At the r2SCAN+rVV10 level, the reaction 1/2 H2(g) → H(surface) on bare Co(0001) following hydrogen adsorption, 14.3 × 10¹⁴ cm⁻² H added (lateral cell area of 0.63 nm²) (remark: this method missed its lab check) shows a mean reaction energy (from zero up to this coverage) of -0.56 eV and a mean reaction energy (from 9.5 per nm² up to this coverage) of -0.46 eV. According to (RPA+rSE)@PBEsol//r2SCAN+rVV10, the reaction N(surface) + 3 HF(g) → 3 F(surface) + NH3(g) on AlN(0001) slab with F at three per four uppermost Al atoms, after 4.0 N per nm² were each swapped for 3 F (lateral cell area of 1.00 nm²) (remark: not checked against measurements; a rebuilt layer, which a real surface needn't reach; the polar slab has an unscreened field) has a mean reaction energy (from zero up to this coverage) of -4.53 eV. According to RPBE//r2SCAN+rVV10, the reaction O(surface) + 2 HF(g) → 2 F(surface) + H2O(g) on rearranged form of fluorinated α-Al2O3(1-102), with terminal F and bridging F, after replacing 4.9 O per nm² by 2 F each (lateral cell area of 1.22 nm²) (remark: not checked against measurements; a rebuilt layer, which a real surface needn't reach) has a mean reaction energy (from zero up to this coverage) of -1.15 eV and a mean reaction energy (from 3.3 per nm² up to this coverage) of -0.98 eV. According to rev-vdW-DF2//r2SCAN+rVV10, the reaction H2O(g) → O(surface) + H2(g) on Ge(111) whose top Ge atoms each carry one H, after 2.4 O per nm² have adsorbed (lateral cell area of 1.25 nm²) (remark: r2SCAN+rVV10 missed its lab check on metals) has a mean reaction energy (from zero up to this coverage) of -0.11 eV. According to r2SCAN+rVV10, the reaction 1/2 S2(g) → S(surface) on bare Rh(100) following sulfur adsorption, 3.5 × 10¹⁴ cm⁻² S added (lateral cell area of 1.15 nm²) (remark: this method missed its lab check; its electronic state is in doubt) has a mean reaction energy (from zero up to this coverage) of -3.96 eV and a mean reaction energy (from 0.9 per nm² up to this coverage) of -3.95 eV. According to RPBE//r2SCAN+rVV10, the reaction HI(g) → I(surface) + 1/2 H2(g) on Si(111) slab with I surface coverage of 11.7 atoms per square nanometre, built from the bare (2×2) surface with adatoms and rest atoms (lateral cell area of 1.53 nm²) (remark: r2SCAN+rVV10 missed its lab check on metals; a rebuilt layer, which a real surface needn't reach) has a mean reaction energy (from zero up to this coverage) of -0.66 eV. According to RPBE//r2SCAN+rVV10, the reaction HBr(g) → Br(surface) + 1/2 H2(g) on bare Mo(100) following bromine adsorption, 5.1 × 10¹⁴ cm⁻² Br added (lateral cell area of 0.79 nm²) (remark: r2SCAN+rVV10 missed its lab check; r2SCAN+rVV10's magnetism here may be an artefact) has a mean reaction energy (from zero up to this coverage) of -2.04 eV. At the RPBE//r2SCAN+rVV10 level, the reaction O(surface) + 2 HF(g) → 2 F(surface) + H2O(g) on initially bare tetragonal SrTiO3(001), TiO2-ended, after replacing 0.8 O per nm² by 2 F each (1.21 nm² cell) (remark: not checked against measurements) shows a mean reaction energy (from zero up to this coverage) of -2.17 eV. According to RPBE//r2SCAN+rVV10, the reaction HF(g) → F(surface) + 1/2 H2(g) on F adsorbed on clean GaN(10-10), coverage 6.1 nm⁻² (lateral cell area of 0.99 nm²) (remark: not checked against measurements; a rebuilt layer, which a real surface needn't reach) has a mean reaction energy (from zero up to this coverage) of -0.36 eV. At the RPA@PBEsol//r2SCAN+rVV10 level, the reaction O(surface) + H2S(g) → S(surface) + H2O(g) on initially bare rutile SnO2(110), after replacing 1.6 O per nm² by S (1.29 nm² cell) (remark: not checked against measurements; sensitive to the slab's thickness) shows a mean reaction energy (from zero up to this coverage) of -0.66 eV. At the rev-vdW-DF2//r2SCAN+rVV10 level, the reaction N(surface) + 1/2 O2(g) → O(surface) + 1/2 N2(g) on initially bare (100) surface of ZrN after N→O exchange of 2.4 per nm² (lateral cell area of 0.84 nm²) (remark: not checked against measurements) shows a mean reaction energy (from zero up to this coverage) of -1.91 eV. At the r2SCAN+rVV10 level, the reaction HF(g) → HF(surface, split or whole) on surface-hydroxylated m-ZrO2(001) having 7.5 bridging hydroxyls (OH) per nm² and then taking up 3.7 HF/nm² (lateral cell area of 1.07 nm²) (remark: not checked against measurements) shows a mean reaction energy (from zero up to this coverage) of -1.55 eV and a mean reaction energy (from 1.9 per nm² up to this coverage) of -1.45 eV. At the HSE06//r2SCAN+rVV10 level, the reaction OH(surface) + 1/2 F2(g) → F(surface) + 1/2 O2(g) + 1/2 H2(g) on surface obtained from hydroxylated MgO(111) (13.1 bridging OH per nm²) by 3.3 OH-to-F substitutions per nm² (lateral cell area of 0.92 nm²) (remark: not checked against measurements) shows a mean reaction energy (from zero up to this coverage) of -1.23 eV. According to rev-vdW-DF2//r2SCAN+rVV10, the reaction HI(g) → I(surface) + 1/2 H2(g) on initially bare Ru(0001), after adsorbing 5.3 I per nm² (0.76 nm² cell) (remark: r2SCAN+rVV10 missed its lab check) has a mean reaction energy (from zero up to this coverage) of -2.50 eV. At the RPBE//r2SCAN+rVV10 level, the reaction HF(g) → F(surface) + 1/2 H2(g) on bare W(100) following fluorine adsorption, 1.3 × 10¹⁴ cm⁻² F added (lateral cell area of 0.80 nm²) (remark: r2SCAN+rVV10 missed its lab check; r2SCAN+rVV10's magnetism here may be an artefact) shows a mean reaction energy (from zero up to this coverage) of -1.58 eV. According to RPBE//r2SCAN+rVV10, the reaction S(g) → S(surface) on initially bare Al(100), after adsorbing 18.9 S per nm² (1.27 nm² cell) (remark: r2SCAN+rVV10 missed its lab check; a rebuilt layer, which a real surface needn't reach) has a mean reaction energy (from zero up to this coverage) of -4.44 eV. According to r2SCAN+rVV10, the reaction HF(g) → HF(surface, split or whole) on rearranged form of α-cristobalite SiO2(101) with NH2, after adsorbing 3.7 HF per nm² (1.63 nm² cell) (remark: not checked against measurements; the surface is metastable, as it has a lower form) has a mean reaction energy (from zero up to this coverage) of -1.23 eV and a mean reaction energy (from 2.5 per nm² up to this coverage) of -1.12 eV. At the rev-vdW-DF2//r2SCAN+rVV10 level, the reaction 1/2 F2(g) → F(surface) on initially bare GaAs(110), after adsorbing 11.8 F per nm² (1.35 nm² cell) (remark: r2SCAN+rVV10 missed its lab check on metals; a rebuilt layer, which a real surface needn't reach) shows a mean reaction energy (from zero up to this coverage) of -3.29 eV and a mean reaction energy (from 8.9 per nm² up to this coverage) of -3.21 eV. At the RPBE//r2SCAN+rVV10 level, the reaction 1/2 F2(g) → F(surface) on F adsorbed on clean HfN(100), coverage 2.5 nm⁻² (lateral cell area of 0.81 nm²) (remark: not checked against measurements) shows a mean reaction energy (from zero up to this coverage) of -4.97 eV and a mean reaction energy (from 1.2 per nm² up to this coverage) of -4.93 eV. According to rev-vdW-DF2//r2SCAN+rVV10, the reaction O(g) → O(surface) on initially bare Ir(111), after adsorbing 3.9 O per nm² (0.76 nm² cell) (remark: r2SCAN+rVV10 missed its lab check) has a mean reaction energy (from zero up to this coverage) of -4.94 eV. At the r2SCAN+rVV10 level, the reaction 1/2 F2(g) → F(surface) on rearranged form of bare C54-TiSi2(001), after adsorbing 0.6 F per nm² (1.57 nm² cell) (remark: not checked against measurements; a rebuilt layer, which a real surface needn't reach) shows a mean reaction energy (from zero up to this coverage) of -4.77 eV. At the RPBE//r2SCAN+rVV10 level, the reaction Cl(g) → Cl(surface) on initially bare Au(111), after adsorbing 13.7 Cl per nm² (0.87 nm² cell) (remark: r2SCAN+rVV10 missed its lab check; a rebuilt layer, which a real surface needn't reach) shows a mean reaction energy (from zero up to this coverage) of -1.64 eV. According to RPBE//r2SCAN+rVV10, the reaction NH2(surface) + HF(g) → F(surface) + NH3(g) on β-Si3N4(10-10) with 4.5 NH2 and 4.5 NH per nm², after replacing 1.5 NH2 per nm² by F (lateral cell area of 1.32 nm²) (remark: not checked against measurements) has a mean reaction energy (from zero up to this coverage) of -1.20 eV and a mean reaction energy (from 0.8 per nm² up to this coverage) of -1.20 eV. According to r2SCAN+rVV10, the reaction Br(g) → Br(surface) on 4H polytype SiC(11-20), adsorbed Br coverage 1.9 nm⁻² on the initially clean surface (lateral cell area of 1.07 nm²) (remark: this method missed its lab check on metals) has a mean reaction energy (from zero up to this coverage) of -3.12 eV. According to r2SCAN+rVV10, the reaction 1/2 O2(g) → O(surface) on diamond(100)-(2×1), with one H on each dimer atom, after adsorbing 15.8 O per nm² (lateral cell area of 1.01 nm²) (remark: this method missed its lab check on metals) has a mean reaction energy (from zero up to this coverage) of -1.71 eV and a mean reaction energy (from 7.9 per nm² up to this coverage) of -1.54 eV. According to HSE06//r2SCAN+rVV10, the reaction Cl(g) → Cl(surface) on Cl adsorbed on clean InP(110), coverage 2.7 nm⁻² (lateral cell area of 1.47 nm²) (remark: r2SCAN+rVV10 missed its lab check on metals; a rebuilt layer, which a real surface needn't reach) has a mean reaction energy (from zero up to this coverage) of -3.12 eV.